the gas-phase dissociative ionization e⁻ + GaCl(NMe3) → GaCl⁺ + NMe3 + 2 e⁻ was studied in PBE0-D3(BJ)//ωB97X-D3(BJ) (remark: not checked against measurements), where its thermochemical threshold energy at 0 K equals 10.41 eV. Within B2GP-PLYP-D3(BJ)//ωB97X-D3(BJ), the gas-phase dissociative ionization e⁻ + InMe(hfac) → InMe + hfac⁺ (rearranged) + 2 e⁻ (hfac: hexafluoroacetylacetonato) (remark: not checked against measurements) is found to have a thermochemical threshold energy at 0 K of 12.84 eV. Within PBE0-D3(BJ)//ωB97X-D3(BJ), the gas-phase dissociative ionization e⁻ + Si2H4 → Si2H3⁺ + H + 2 e⁻ (parent molecule: disilene) (remark: not checked against measurements) is found to have a thermochemical threshold energy at 0 K of 10.81 eV. Within PBE0-D3(BJ)//ωB97X-D3(BJ), the gas-phase dissociative ionization e⁻ + MgCl(OSiMe3) → Mg(OSiMe3) + Cl⁺ + 2 e⁻ (remark: not checked against measurements) is found to have a thermochemical threshold energy at 0 K of 17.62 eV. the gas-phase ion-pair formation e⁻ + ZnEt(OMe) → Zn(OMe)⁻ + C2H5⁺ + e⁻ was studied in PBE0-D3(BJ)//ωB97X-D3(BJ) (remark: not checked against measurements), where its thermochemical threshold energy at 0 K equals 9.38 eV. Within ωB97M-V//ωB97X-D3(BJ), the H⁻ + SiH2(NH2)⁺ ion-pair channel of gas-phase SiH3(NH2) under electron impact (remark: not checked against measurements) is found to have a thermochemical threshold energy at 0 K of 9.67 eV. Within CCSD(T)//ωB97X-D3(BJ), the gas-phase ion-pair formation e⁻ + InH3(py) → InH3⁻ + pyridine⁺ + e⁻ (py: pyridine) (remark: not checked against measurements) is found to have a thermochemical threshold energy at 0 K of 9.49 eV. the gas-phase electron–VOBr collision process yielding the VO⁺ fragment ion, a neutral Br atom and 2 free electrons was studied in r²SCAN-D4//ωB97X-D3(BJ) (remark: not checked against measurements), where its thermochemical threshold energy at 0 K equals 11.28 eV. Within B2GP-PLYP-D3(BJ)//ωB97X-D3(BJ), the dissociation of an isolated BClBr molecule into BCl and Br⁻ upon capture of a free electron (remark: not checked against measurements) is found to have a thermochemical threshold energy at 0 K of -0.48 eV. Within PBE0-D3(BJ)//ωB97X-D3(BJ), the gas-phase dissociative electron attachment e⁻ + Ru(allyl)I → RuI + allyl⁻ (remark: not checked against measurements) is found to have a thermochemical threshold energy at 0 K of 2.73 eV. Within r²SCAN-D4//ωB97X-D3(BJ), the gas-phase ion-pair formation e⁻ + Mo(MeCp)(CO)2 → Mo(MeCp)(CO)⁻ + CO⁺ + e⁻ (remark: not checked against measurements; a ground state's spin is unsure) is found to have a thermochemical threshold energy at 0 K of 15.34 eV. the gas-phase ion-pair formation e⁻ + GaMe(SiMe3) → Ga(SiMe3)⁺ + CH3⁻ + e⁻ was studied in ωB97M-V//ωB97X-D3(BJ) (remark: not checked against measurements), where its thermochemical threshold energy at 0 K equals 8.22 eV. Within CCSD(T)//ωB97X-D3(BJ), the gas-phase electron–MoHCl3 collision process yielding the MoHCl2⁺ fragment ion, a neutral Cl atom and 2 free electrons (remark: not checked against measurements) is found to have a thermochemical threshold energy at 0 K of 12.60 eV. the gas-phase dissociative electron attachment e⁻ + SiMe(NH2)2 → Si(NH2)2 + CH3⁻ was studied in ωB97M-V//ωB97X-D3(BJ) (remark: not checked against measurements), where its thermochemical threshold energy at 0 K equals 1.47 eV. Within CCSD(T)//ωB97X-D3(BJ), the gas-phase dissociative ionization e⁻ + GeMeEt → GeMe⁺ + C2H5 + 2 e⁻ (remark: not checked against measurements) is found to have a thermochemical threshold energy at 0 K of 9.60 eV. Within r²SCAN-D4//ωB97X-D3(BJ), the EI fragmentation PdO(OH) + e⁻ → [OH]⁺ + PdO + 2e⁻ (gas phase) (remark: not checked against measurements) is found to have a thermochemical threshold energy at 0 K of 16.13 eV. Within r²SCAN-D4//ωB97X-D3(BJ), dissociative electron attachment to gas-phase Se(NH2)2 producing Se(NH2)⁻ and NH2 (remark: not checked against measurements) is found to have a thermochemical threshold energy at 0 K of 0.86 eV. the gas-phase EI fragmentation pathway Fe(CO)3(N2) + e⁻ → [Fe(CO)3]⁺ + N2 + 2e⁻ was studied in r²SCAN-D4//ωB97X-D3(BJ) (remark: not checked against measurements), where its thermochemical threshold energy at 0 K equals 8.70 eV. the gas-phase electron–ZnCl(NC4H8) collision process yielding the Zn(NC4H8)⁺ fragment ion, a neutral Cl atom and 2 free electrons (ligand: pyrrolidino) was studied in ωB97M-V//ωB97X-D3(BJ) (remark: not checked against measurements), where its thermochemical threshold energy at 0 K equals 11.63 eV. the gas-phase dissociative electron attachment e⁻ + Sn(OMe)2 → Sn(OMe)⁻ + OCH3 was studied in r²SCAN-D4//ωB97X-D3(BJ) (remark: not checked against measurements), where its thermochemical threshold energy at 0 K equals 2.30 eV. the dissociation of an isolated RuF2(CO)2 molecule into RuF(CO)2 and F⁻ upon capture of a free electron was studied in CCSD(T)//ωB97X-D3(BJ) (remark: not checked against measurements; a ground state's spin is unsure), where its thermochemical threshold energy at 0 K equals -0.04 eV. Within r²SCAN-D4//ωB97X-D3(BJ), the gas-phase dissociative electron attachment e⁻ + SeEtCl → SeEt + Cl⁻ (remark: not checked against measurements) is found to have a thermochemical threshold energy at 0 K of -0.87 eV. Within ωB97M-V//ωB97X-D3(BJ), the dissociation of an isolated SiClBr3 molecule into SiBr3 and Cl⁻ upon capture of a free electron (remark: not checked against measurements) is found to have a thermochemical threshold energy at 0 K of 0.98 eV. Within B2GP-PLYP-D3(BJ)//ωB97X-D3(BJ), the gas-phase ion-pair formation e⁻ + Mo(O)EtCl → MoOCl⁻ + C2H5⁺ + e⁻ (remark: not checked against measurements; a ground state's spin is unsure) is found to have a thermochemical threshold energy at 0 K of 9.37 eV. the gas-phase ion-pair formation e⁻ + tBuOH → tBu⁺ + OH⁻ + e⁻ (parent molecule: tert-butanol) was studied in ωB97M-V//ωB97X-D3(BJ) (remark: not checked against measurements), where its thermochemical threshold energy at 0 K equals 8.94 eV. the appearance of S⁺ from gaseous PS2 under electron impact (co-products: PS + 2 e⁻) was studied in ωB97M-V//ωB97X-D3(BJ) (remark: not checked against measurements), where its thermochemical threshold energy at 0 K equals 13.52 eV. the gas-phase dissociative electron attachment e⁻ + Ga(vinyl) → Ga + C2H3⁻ was studied in CCSD(T)//ωB97X-D3(BJ) (remark: not checked against measurements), where its thermochemical threshold energy at 0 K equals 2.38 eV. Within CCSD(T)//ωB97X-D3(BJ), the gas-phase dissociative electron attachment e⁻ + Hacnac → CH3NHC(CH)CH3 + CH3CO⁻ (parent molecule: 4-methylamino-3-penten-2-one) (remark: not checked against measurements) is found to have a thermochemical threshold energy at 0 K of 4.13 eV. the gas-phase dissociative ionization e⁻ + Ir(Me-amd)2 → Ir(Me-amd) + Me-amd⁺ (rearranged) + 2 e⁻ (Me-amd: N,N'-dimethylacetamidinato) was studied in ωB97M-V//ωB97X-D3(BJ) (remark: not checked against measurements), where its thermochemical threshold energy at 0 K equals 13.19 eV. Within PBE0-D3(BJ)//ωB97X-D3(BJ), the dissociation of an isolated AgCl(CO) molecule into Ag(CO) and Cl⁻ upon capture of a free electron (remark: not checked against measurements) is found to have a thermochemical threshold energy at 0 K of 0.66 eV. Within PBE0-D3(BJ)//ωB97X-D3(BJ), the gas-phase dissociative electron attachment e⁻ + Nb(NtBu)(NEt2)2 → Nb(NtBu)(NEt2)⁻ + NEt2 (remark: not checked against measurements; a ground state's spin is unsure) is found to have a thermochemical threshold energy at 0 K of 3.18 eV. Within PBE0-D3(BJ)//ωB97X-D3(BJ), the appearance of H⁺ from gaseous SiH3 under electron impact (co-products: SiH2 + 2 e⁻) (remark: not checked against measurements) is found to have a thermochemical threshold energy at 0 K of 16.67 eV.